Crystal & Space group & Theory & Result \\
\hline
tetragonal BaCN$_2$ & - & r²SCAN+rVV10 & energy gain upon hole self-trapping 0.23 eV; position of the hole polaron level relative to the valence band edge 0.81 eV \\
Na$_2$Ge$_2$O$_5$ & Pbca & r²SCAN & energy gain upon hole self-trapping 1.02 eV; position of the hole polaron level relative to the valence band edge 2.37 eV \\
Rb2MgCdF6 & P4/mmm & r²SCAN & energy gain upon hole self-trapping 1.37 eV; position of the hole polaron level relative to the valence band edge 4.02 eV; self-trapped hole (STH) migration energy 0.59 eV \\
Mg$_3$Rb$_9$H$_{14}$F & I4/mcm & r²SCAN & energy gain upon hole self-trapping 0.66 eV; position of the hole polaron level relative to the valence band edge 3.25 eV \\